[r2SCAN+rVV10] ZrAsTe [Immm]: crystal density = 6.85 g/cm3, cohesive energy = 4.89 eV atom⁻¹, DOS at E_F = 0.113 per eV per atom
[r2SCAN] Mg4Ni8Ga3Sb2 [P-3m1], non-spin-polarized: crystal density = 6.61 g/cm3, cohesive energy = 3.65 eV atom⁻¹
[r2SCAN] 2H-silicon carbide [P63mc]: crystal density = 3.22 g/cm3, energy relative to the most stable decomposition products = -295 meV per atom, cohesive energy = 6.44 eV atom⁻¹ [measured: density 3.2 g/cm³ (2H wurtzite, single crystal, X-ray density, X-ray diffraction); SiC (phase not stated): cohesive energy 1185 kJ/mol]
[r2SCAN] α-lithium nitride: crystal density = 1.33 g/cm3, energy relative to the most stable decomposition products = -252 meV per atom, cohesive energy = 2.83 eV atom⁻¹ [measured: density 1.28 g/cm³]
[r2SCAN+rVV10] KPdGe [C2/m]: crystal density = 4.83 g/cm3, energy relative to the most stable decomposition products = 18 meV per atom, cohesive energy = 3.51 eV atom⁻¹, DOS at E_F = 0.29 per eV per atom
[r2SCAN+rVV10] Al2Te3 [Cc]: crystal density = 4.54 g/cm3, energy relative to the most stable decomposition products = 7 meV per atom, cohesive energy = 3.50 eV atom⁻¹ [measured: Al2Te3 (hexagonal): density 4.5 g/cm³ (298 K); Al2Te3 (phase not stated): cohesive energy 3.36 eV per atom (heats of formation)]
[r2SCAN+rVV10] TbAlCl6 [R-3]: crystal density = 3.51 g/cm3, energy relative to the most stable decomposition products = 77 meV per atom
[r2SCAN+rVV10] TlSn2As2 [R-3m]: crystal density = 7.38 g/cm3, energy relative to the most stable decomposition products = -12 meV per atom, cohesive energy = 3.20 eV atom⁻¹, DOS at E_F = 0.25 per eV per atom